Computed values

Within HSEsol, triclinic Ge2SnSi3C6 (P1) is found to have a calculated E_gap of 0.88 eV. When unstrained SnAu5 (R32) is measured, the band gap is 0 eV (a metal, no gap). Within PBEsol+D3, rhombohedral SnAu5 (R32) (+4.5% [0001]/[1-100] shear strain) is found to have a calculated E_gap of 0.00 eV. tetragonal MnMgSe2 (P-4m2) (P = 6 GPa) was studied in GW (G0W0 from HSE06), where its calculated E_gap equals 2.97 eV. orthorhombic NiYS3 (Pnma) ((001)-plane biaxial strain: -3%) was studied in DFT (PBEsol), where its calculated E_gap equals 0.00 eV.